DFT results

Si [Fd-3m, cubic], interstitial O at the perfect 60° dislocation, Burgers vector 1/2⟨110⟩, line along ⟨110⟩, glide plane (111), core structure: glide set, with a 5/7 ring and its core atoms paired along the line, one defect per 15.4 Å of line
functional: r2SCAN
remark: this method missed its lab check
binding energy to the dislocation (positive if they attract, Fermi level 0.21 eV above the valence band): 1.44 eV
binding energy to the dislocation (positive if they attract, Fermi level 0.34 eV above the valence band): 1.44 eV

Mo [Im-3m, cubic], B on an interstitial site at the 1/2⟨111⟩ dislocation of screw character, b = 1/2⟨111⟩, line direction ⟨111⟩, defect spacing of 8.1 Å along the line
functional: RPBE on PBEsol geometries
remark: the same calculation in r2SCAN missed its lab check in other metals
binding energy to the dislocation (positive if they attract): 1.70 eV

SiC [P6_3mc, hexagonal], B on C's site at the Si core of the Frank partial of vacancy type, 4H polytype, b = 1/4[0001], u = ⟨11-20⟩, stacking-fault plane (0001), lowest-energy core model found, linear defect density 1 per 12.3 Å
functional: r2SCAN
remark: this method missed its lab check in Si
binding energy to the dislocation (positive if they attract, Fermi level 0.57 eV above the valence band): 1.25 eV
binding energy to the dislocation (positive if they attract, Fermi level 1.74 eV above the valence band): 1.16 eV

W [Im-3m, cubic], substitutional Ag on the W site at the 1/2⟨111⟩ screw dislocation, b = 1/2⟨111⟩, line direction ⟨111⟩, defect spacing of 8.2 Å along the line
functional: PBEsol
remark: the same calculation in r2SCAN missed its lab check
binding energy to the dislocation (positive if they attract): 1.04 eV

Ge [Fd-3m], Cu on Ge's site at the 90° Shockley partial, Burgers vector 1/6⟨112⟩, line along ⟨110⟩, glide plane (111), core structure: glide set, with the double-period reconstruction, one defect per 16.1 Å of line
functional: r2SCAN
remark: this method missed its lab check in Si
binding energy to the dislocation (positive if they attract, Fermi level 0.02 eV above the valence band): 1.00 eV
binding energy to the dislocation (positive if they attract, Fermi level 0.24 eV above the valence band): 1.04 eV

GaN [P6_3mc, hexagonal], manganese on the gallium sublattice at a threading screw dislocation with b = [0001], b = [0001], u = [0001], lowest-energy core of those found, linear defect density 1/(10.4 Å)
functional: r2SCAN
remark: this method missed its lab check in Si
binding energy to the dislocation (positive if they attract, Fermi level 1.02 eV above the valence band): 2.09 eV
binding energy to the dislocation (positive if they attract, Fermi level 2.25 eV above the valence band): 1.09 eV

GaAs [F-43m, cubic], Ni_i at the 30° As-core Shockley partial, Burgers vector 1/6⟨112⟩, line along ⟨110⟩, glide plane (111), core structure: glide set, with its core atoms paired along the line, one defect per 16.0 Å of line
functional: r2SCAN
remark: this method missed its lab check in Si; includes the potential of a charged line, which depends on the cell
binding energy to the dislocation (positive if they attract, Fermi level at mid-gap, charge -1 at the core and 0 in the bulk): 0.90 eV

Rh [Fm-3m, cubic], substitutional Os (Rh site) at the 1/2⟨110⟩ dislocation of 60° character, b = 1/2⟨110⟩, line direction ⟨110⟩, slip plane (111), defect spacing of 8.0 Å along the line
functional: PBEsol
remark: the same calculation in r2SCAN missed its lab check in other metals; only the best place tried, as it's hardly bound or is repelled
binding energy to the dislocation (positive if they attract): 0.02 eV

AlN [P6_3mc, hexagonal], indium on the aluminum sublattice at a threading screw dislocation with b = [0001], b = [0001], u = [0001], lowest-energy core of those found, linear defect density 1/(10.0 Å)
functional: HSE06 on r²SCAN geometries
remark: the same calculation in r2SCAN missed its lab check in Si
binding energy to the dislocation (positive if they attract, Fermi level 1.8 eV above the valence band): 2.08 eV
binding energy to the dislocation (positive if they attract, Fermi level 3.94 eV above the valence band): 2.73 eV

Cu [Fm-3m, cubic], B interstitial at the 60° 1/2⟨110⟩ dislocation, b = 1/2⟨110⟩, line direction ⟨110⟩, slip plane (111), defect spacing of 7.6 Å along the line
functional: r²SCAN on PBEsol geometries
remark: this method missed its lab check
binding energy to the dislocation (positive if they attract): 0.78 eV